Computed values

HSE06 + spin-orbit coupling run on AuTe2I (Pmma) finished: intrinsic carrier concentration at 300 K = 5.6e+19 per cm³, intrinsic carrier concentration at 600 K = 8.4e+19 per cm³, intrinsic carrier concentration at 900 K = 1.3e+20 per cm³
r2SCAN + spin-orbit coupling run on CdZnGe2P4 (I-4, no. 82) finished: intrinsic carrier concentration at 900 K = 1.7e+16 per cm³
r2SCAN + spin-orbit coupling run on BaYAuSe3 (Cmcm, no. 63) finished: intrinsic carrier concentration at 900 K = 9.4e+15 per cm³
HSE06 + spin-orbit coupling run on KNbS2 (P6_3/mmc, no. 194) finished: intrinsic carrier concentration at 900 K = 5e+16 per cm³
HSE06 + spin-orbit coupling run on Sb2TeS2 (R3m) finished: intrinsic carrier concentration at 600 K = 6.6e+16 per cm³, intrinsic carrier concentration at 900 K = 1.3e+18 per cm³
HSE06 + spin-orbit coupling run on SrGa2Te4 (I422) finished: intrinsic carrier concentration at 600 K = 1.8e+16 per cm³, intrinsic carrier concentration at 900 K = 3.7e+17 per cm³
HSE06 + spin-orbit coupling run on BaIn2Te4 (Cccm, no. 66) finished: intrinsic carrier concentration at 900 K = 8.3e+15 per cm³
HSE06 + spin-orbit coupling run on Sr3AlSb3 (Cmce, no. 64) finished: intrinsic carrier concentration at 600 K = 1.1e+16 per cm³, intrinsic carrier concentration at 900 K = 3.6e+17 per cm³
r2SCAN + spin-orbit coupling run on Sr2CaP2 (Cmc21) finished: intrinsic carrier concentration at 900 K = 2e+15 per cm³
r2SCAN + spin-orbit coupling run on CrB-type VB (Cmcm) (remark: The undoped crystal's own electrons and holes change the coefficient by 10 μV/K or more up to 10²¹ per cm³ at 300 K, up to 10²¹ at 600 K and up to 10²¹ at 900 K, and the second set's often at heavier doping and lower temperature too. Those values, of which some even have their sign reversed, hang on the overlap, and on giving electrons and holes the same relaxation time. r2SCAN can close a real gap. HSE06 gives these bands no gap) finished: intrinsic carrier concentration at 300 K = 3.5e+21 per cm³, intrinsic carrier concentration at 600 K = 3.6e+21 per cm³, intrinsic carrier concentration at 900 K = 3.8e+21 per cm³
HSE06 + spin-orbit coupling run on BaAg2TiS4 (I222, no. 23) finished: intrinsic carrier concentration at 900 K = 3.7e+16 per cm³
HSE06 + spin-orbit coupling run on BaSrAuP (F-43m, no. 216) finished: intrinsic carrier concentration at 600 K = 1.5e+16 per cm³, intrinsic carrier concentration at 900 K = 5.5e+17 per cm³
HSE06 + spin-orbit coupling run on Ba4As2S (I-42d, no. 122) finished: intrinsic carrier concentration at 900 K = 3.7e+15 per cm³
HSE06 + spin-orbit coupling run on CdGa4As4Se (R3m, no. 160) finished: intrinsic carrier concentration at 600 K = 2.5e+14 per cm³, intrinsic carrier concentration at 900 K = 1.6e+16 per cm³
HSE06 + spin-orbit coupling run on AgIn5Te8 (P-42m, no. 111) finished: intrinsic carrier concentration at 600 K = 2.1e+15 per cm³, intrinsic carrier concentration at 900 K = 1.2e+17 per cm³
r2SCAN + spin-orbit coupling run on C20H12FeN8Pd (P-1) finished: intrinsic carrier concentration at 900 K = 5.4e+16 per cm³